Calculated properties

r2SCAN gives BaYGe4N7 [P63mc, No. 186] a 5p orbital population per Ba atom (occupied states) of 6.0, a barium 5p band centre (filled states only, valence band top at zero) of -11.62 eV, a 4d orbital population per Y atom (occupied states) of 1.3, an yttrium 4d band centre (filled states only, valence band top at zero) of -2.68 eV, a 4s orbital population per Ge atom (occupied states) of 0.9 and a germanium 4s band centre (filled states only, valence band top at zero) of -9.81 eV.
r2SCAN+rVV10 gives Ba6IrS2Br3 [C2/m, No. 12] a 4p orbital population per Br atom (occupied states) of 5.8 and a normalized first moment of the occupied Br 4p projected density of states about EF of -6.09 eV.
r2SCAN gives Cu5Au4Ga [P-1, No. 2] a 4p orbital population per Ga atom (occupied states) of 2.7 and a normalized first moment of the occupied Ga 4p projected density of states about EF of -4.37 eV.
r2SCAN predicts that Zr3NiPtAuZn3 [P-6, No. 174] has a 5d orbital population per Au atom (occupied states) of 9.6, a normalized first moment of the occupied Au 5d projected density of states about EF of -5.38 eV, a 3d orbital population per Zn atom (occupied states) of 9.9 and a normalized first moment of the occupied Zn 3d projected density of states about EF of -7.37 eV.
r2SCAN predicts that Pt12GaSn3 [P4/mmm, No. 123] has a 5d orbital population per Pt atom (occupied states) of 9.0, a normalized first moment of the occupied Pt 5d projected density of states about EF of -3.47 eV, a 4s orbital population per Ga atom (occupied states) of 1.3, a normalized first moment of the occupied Ga 4s projected density of states about EF of -6.94 eV, a 4p orbital population per Ga atom (occupied states) of 2.1 and a normalized first moment of the occupied Ga 4p projected density of states about EF of -5.07 eV.
r2SCAN predicts that CaLaPt2P2 [P-3m1, No. 164] has a 3p orbital population per P atom (occupied states) of 4.0 and a normalized first moment of the occupied P 3p projected density of states about EF of -3.62 eV.
r2SCAN gives La8NiAu2 [C2/m] a 5d orbital population per La atom (occupied states) of 2.3, a normalized first moment of the occupied La 5d projected density of states about EF of -1.31 eV, a 4f orbital population per La atom (occupied states) of 0.1, a normalized first moment of the occupied La 4f projected density of states about EF of -1.10 eV, a 3d orbital population per Ni atom (occupied states) of 8.8 and a normalized first moment of the occupied Ni 3d projected density of states about EF of -1.77 eV.
r2SCAN gives La3NiGe3 [C2/m, No. 12] a 5d orbital population per La atom (occupied states) of 2.2, a normalized first moment of the occupied La 5d projected density of states about EF of -2.06 eV, a 4f orbital population per La atom (occupied states) of 0.2, a normalized first moment of the occupied La 4f projected density of states about EF of -1.54 eV, a 3d orbital population per Ni atom (occupied states) of 8.8 and a normalized first moment of the occupied Ni 3d projected density of states about EF of -1.76 eV.
r2SCAN predicts that HoAuAl [Pnma] has a 5d orbital population per Ho atom (occupied states) of 2.1, a normalized first moment of the occupied Ho 5d projected density of states about EF of -2.57 eV, a 5d orbital population per Au atom (occupied states) of 9.5, a normalized first moment of the occupied Au 5d projected density of states about EF of -5.51 eV, a 3p orbital population per Al atom (occupied states) of 2.5 and a normalized first moment of the occupied Al 3p projected density of states about EF of -2.78 eV.
r2SCAN gives Y2Ni3AgGe4 [P-4m2, No. 115] a 4s orbital population per Ge atom (occupied states) of 1.4, a normalized first moment of the occupied Ge 4s projected density of states about EF of -9.20 eV, a 4p orbital population per Ge atom (occupied states) of 3.1 and a normalized first moment of the occupied Ge 4p projected density of states about EF of -3.49 eV.
r2SCAN predicts that La3MgZn8 [R3m, No. 160] has a 5d orbital population per La atom (occupied states) of 3.1, a normalized first moment of the occupied La 5d projected density of states about EF of -1.96 eV, a 4f orbital population per La atom (occupied states) of 0.2, a normalized first moment of the occupied La 4f projected density of states about EF of -1.14 eV, a 3d orbital population per Zn atom (occupied states) of 10 and a normalized first moment of the occupied Zn 3d projected density of states about EF of -7.34 eV.
r2SCAN gives Sr3Ga10GeO20 [C2/m, No. 12] a 4s orbital population per Ga atom (occupied states) of 0.5, a gallium 4s band centre (filled states only, valence band top at zero) of -5.45 eV, a 4p orbital population per Ga atom (occupied states) of 0.8, a gallium 4p band centre (filled states only, valence band top at zero) of -3.18 eV, a 4s orbital population per Ge atom (occupied states) of 0.6 and a germanium 4s band centre (filled states only, valence band top at zero) of -7.16 eV.
r2SCAN predicts that LaAu2O4 [C2/c] has a 5d orbital population per La atom (occupied states) of 1.1, a lanthanum 5d band centre (filled states only, valence band top at zero) of -4.39 eV, a 4f orbital population per La atom (occupied states) of 0.2, a lanthanum 4f band centre (filled states only, valence band top at zero) of -3.28 eV, a 5d orbital population per Au atom (occupied states) of 9.0 and a gold 5d band centre (filled states only, valence band top at zero) of -4.53 eV.
r2SCAN gives Sn2(PO4)2(SO4) [Cc, No. 9] a 5s orbital population per Sn atom (occupied states) of 0.6, a tin 5s band centre (filled states only, valence band top at zero) of -8.73 eV, a 5p orbital population per Sn atom (occupied states) of 0.9, a tin 5p band centre (filled states only, valence band top at zero) of -6.14 eV, a 3p orbital population per P atom (occupied states) of 1.0 and a phosphorus 3p band centre (filled states only, valence band top at zero) of -4.94 eV.
r2SCAN gives Co3Ir2Pt2 [C2/m, No. 12] a 3d orbital population per Co atom (occupied states) of 7.6, a normalized first moment of the occupied Co 3d projected density of states about EF of -2.78 eV, a 5d orbital population per Ir atom (occupied states) of 8.0, a normalized first moment of the occupied Ir 5d projected density of states about EF of -3.52 eV, a 5d orbital population per Pt atom (occupied states) of 9.0 and a normalized first moment of the occupied Pt 5d projected density of states about EF of -3.92 eV.
r2SCAN predicts that La3Cu3Au [Imm2, No. 44] has a 5d orbital population per La atom (occupied states) of 2.3, a normalized first moment of the occupied La 5d projected density of states about EF of -1.82 eV, a 4f orbital population per La atom (occupied states) of 0.1, a normalized first moment of the occupied La 4f projected density of states about EF of -1.69 eV, a 3d orbital population per Cu atom (occupied states) of 9.7 and a normalized first moment of the occupied Cu 3d projected density of states about EF of -3.08 eV.